Within ωB97M-V//ωB97X-D3(BJ), loss of neutral Zn(O$_{2}$CH) on electron ionization of gaseous Zn(O$_{2}$CH)$_{2}$ to leave a rearranged O$_{2}$CH⁺ cation and 2 free electrons (remark: not checked against measurements) is found to have a thermochemical threshold energy at 0 K of 11.99 eV.
Within PBE0-D3(BJ)//ωB97X-D3(BJ), the gas-phase dissociative electron attachment e⁻ + SnCl3(OPh) → SnCl2(OPh)⁻ + Cl (remark: not checked against measurements) is found to have a thermochemical threshold energy at 0 K of -0.53 eV.
Within ωB97M-V//ωB97X-D3(BJ), the gas-phase ion-pair formation e⁻ + ScCl2(SMe) → ScCl(SMe)⁺ + Cl⁻ + e⁻ (remark: not checked against measurements) is found to have a thermochemical threshold energy at 0 K of 8.16 eV.
the dissociative attachment of a free electron to AlHBr (gas phase, products AlH⁻ and Br) was studied in CCSD(T)//ωB97X-D3(BJ) (remark: not checked against measurements), where its thermochemical threshold energy at 0 K equals 2.70 eV.
the gas-phase dissociative ionization e⁻ + CuH(dmap) → CuH⁺ + dmap + 2 e⁻ (dmap: 1-dimethylamino-2-propoxo) was studied in PBE0-D3(BJ)//ωB97X-D3(BJ) (remark: not checked against measurements), where its thermochemical threshold energy at 0 K equals 11.97 eV.
Within PBE0-D3(BJ)//ωB97X-D3(BJ), the gas-phase dissociative electron attachment e⁻ + Ga(NMe2) → Ga + NMe2⁻ (remark: not checked against measurements) is found to have a thermochemical threshold energy at 0 K of 2.61 eV.
Within ωB97M-V//ωB97X-D3(BJ), the electron-induced dipolar dissociation of gaseous TeOBr into Br⁻ and TeO⁺ (remark: not checked against measurements) is found to have a thermochemical threshold energy at 0 K of 8.07 eV.
Within r2SCAN-D4//ωB97X-D3(BJ), the gas-phase ion-pair formation e⁻ + AsH(NH2) → AsH⁺ + NH2⁻ + e⁻ (remark: not checked against measurements) is found to have a thermochemical threshold energy at 0 K of 11.92 eV.
Within r2SCAN-D4//ωB97X-D3(BJ), the gas-phase dissociative electron attachment e⁻ + GeH2MeCl → GeHMeCl + H⁻ (remark: not checked against measurements) is found to have a thermochemical threshold energy at 0 K of 2.71 eV.
Within B2GP-PLYP-D3(BJ)//ωB97X-D3(BJ), the reaction C$_{4}$H$_{2}$(g) + e⁻ → CHCCC⁺(g) + H(g) + 2e⁻ (parent molecule: butadiyne) (remark: this method's mean absolute error is over its lab check's limit; spin-contaminated) is found to have a thermochemical threshold energy at 0 K of 15.80 eV.
the gas-phase dissociative ionization e⁻ + GeH2Et → GeH2 + C2H5⁺ + 2 e⁻ was studied in ωB97M-V//ωB97X-D3(BJ) (remark: not checked against measurements), where its thermochemical threshold energy at 0 K equals 9.92 eV.
the gas-phase ion-pair formation e⁻ + SiH2(vinyl) → SiH2⁻ + C2H3⁺ + e⁻ was studied in B2GP-PLYP-D3(BJ)//ωB97X-D3(BJ) (remark: not checked against measurements), where its thermochemical threshold energy at 0 K equals 10.80 eV.
the gas-phase ion-pair formation e⁻ + AsCl2(SMe) → AsCl(SMe)⁺ + Cl⁻ + e⁻ was studied in r2SCAN-D4//ωB97X-D3(BJ) (remark: not checked against measurements), where its thermochemical threshold energy at 0 K equals 7.19 eV.
the gas-phase dissociative electron attachment e⁻ + SnMe2Et → SnMeEt⁻ + CH3 was studied in CCSD(T)//ωB97X-D3(BJ) (remark: not checked against measurements), where its thermochemical threshold energy at 0 K equals 0.85 eV.
the gas-phase dissociative ionization e⁻ + TiCp(NH2)3 → Ti(NH2)3 + Cp⁺ + 2 e⁻ was studied in ωB97M-V//ωB97X-D3(BJ) (remark: not checked against measurements), where its thermochemical threshold energy at 0 K equals 11.47 eV.
the gas-phase ion-pair formation e⁻ + Ni(CO)2(N2) → Ni(CO)2⁻ + N2⁺ + e⁻ was studied in r2SCAN-D4//ωB97X-D3(BJ) (remark: not checked against measurements; the double hybrid and the other functionals disagree), where its thermochemical threshold energy at 0 K equals 15.66 eV.
Within r2SCAN-D4//ωB97X-D3(BJ), the gas-phase dissociative ionization e⁻ + BMe2(OiPr) → BMe2 + OiPr⁺ (rearranged) + 2 e⁻ (remark: not checked against measurements) is found to have a thermochemical threshold energy at 0 K of 11.23 eV.
Within CCSD(T)//ωB97X-D3(BJ), the gas-phase dissociative electron attachment e⁻ + MoO(OEt) → Mo(OEt)⁻ + O (remark: not checked against measurements; some of this molecule's thresholds have a large triples correction) is found to have a thermochemical threshold energy at 0 K of 6.09 eV.
Within B2GP-PLYP-D3(BJ)//ωB97X-D3(BJ), gas-phase SiOF⁺ production via e⁻ + SiOF(OH) → SiOF⁺ + OH + 2e⁻ (remark: not checked against measurements) is found to have a thermochemical threshold energy at 0 K of 15.31 eV.
Within B2GP-PLYP-D3(BJ)//ωB97X-D3(BJ), the appearance of Br⁺ from gaseous TaO$_{2}$Br under electron impact (co-products: TaO$_{2}$ + 2 e⁻) (remark: not checked against measurements) is found to have a thermochemical threshold energy at 0 K of 15.64 eV.
dissociative electron attachment to gas-phase Sn(SiCl$_{3}$)Cl$_{3}$ yielding Cl⁻ and Sn(SiCl$_{3}$)Cl$_{2}$ was studied in B2GP-PLYP-D3(BJ)//ωB97X-D3(BJ) (remark: not checked against measurements), where its thermochemical threshold energy at 0 K equals 0.07 eV.
Within B2GP-PLYP-D3(BJ)//ωB97X-D3(BJ), dissociative electron attachment to gas-phase GeH$_{2}$Cl yielding H⁻ and GeHCl (remark: not checked against measurements) is found to have a thermochemical threshold energy at 0 K of 1.36 eV.
the gas-phase dissociative ionization e⁻ + BF3(SMe2) → BF3⁺ + Me2S + 2 e⁻ was studied in PBE0-D3(BJ)//ωB97X-D3(BJ) (remark: not checked against measurements), where its thermochemical threshold energy at 0 K equals 15.54 eV.
Within CCSD(T)//ωB97X-D3(BJ), the gas-phase ion-pair formation e⁻ + SiCl2(SMe) → SiCl(SMe)⁺ + Cl⁻ + e⁻ (remark: not checked against measurements) is found to have a thermochemical threshold energy at 0 K of 8.04 eV.
Within PBE0-D3(BJ)//ωB97X-D3(BJ), the gas-phase dissociative ionization e⁻ + Ti(C5Me5) → Ti + C5Me5⁺ + 2 e⁻ (remark: not checked against measurements; a ground state's spin is unsure) is found to have a thermochemical threshold energy at 0 K of 10.26 eV.
the gas-phase ion-pair formation e⁻ + AlH(NMe3) → AlH⁻ + NMe3⁺ + e⁻ was studied in ωB97M-V//ωB97X-D3(BJ) (remark: not checked against measurements), where its thermochemical threshold energy at 0 K equals 8.34 eV.
the appearance of F⁺ from gaseous OsF$_{4}$ under electron impact (co-products: OsF$_{3}$ + 2 e⁻) was studied in ωB97M-V//ωB97X-D3(BJ) (remark: not checked against measurements; a ground state's spin is unsure), where its thermochemical threshold energy at 0 K equals 21.63 eV.
the reaction NSi$_{2}$H$_{6}$(g) + e⁻ → SiH$_{3}$NSiH$_{2}$⁺(g) + H(g) + 2e⁻ (parent molecule: disilylaminyl radical) was studied in B2GP-PLYP-D3(BJ)//ωB97X-D3(BJ) (remark: not checked against measurements), where its thermochemical threshold energy at 0 K equals 10.47 eV.
the appearance of H⁺ from gaseous RhH(PF$_{3}$) under electron impact (co-products: Rh(PF$_{3}$) + 2 e⁻) was studied in B2GP-PLYP-D3(BJ)//ωB97X-D3(BJ) (remark: not checked against measurements), where its thermochemical threshold energy at 0 K equals 16.30 eV.
the gas-phase dissociative ionization e⁻ + Zr(NEtMe)3 → Zr(NEtMe)2⁺ (rearranged) + NEtMe + 2 e⁻ was studied in B2GP-PLYP-D3(BJ)//ωB97X-D3(BJ) (remark: not checked against measurements), where its thermochemical threshold energy at 0 K equals 8.90 eV.
Within r2SCAN-D4//ωB97X-D3(BJ), the gas-phase dissociative electron attachment e⁻ + Pd(hfac)2 → Pd(hfac)⁻ + hfac (hfac: hexafluoroacetylacetonato) (remark: not checked against measurements) is found to have a thermochemical threshold energy at 0 K of 2.18 eV.
Within r2SCAN-D4//ωB97X-D3(BJ), the gas-phase dissociative electron attachment e⁻ + BMe2(AsH3) → BMe(AsH3)⁻ + CH3 (remark: not checked against measurements; the neutral has a lower form) is found to have a thermochemical threshold energy at 0 K of 3.24 eV.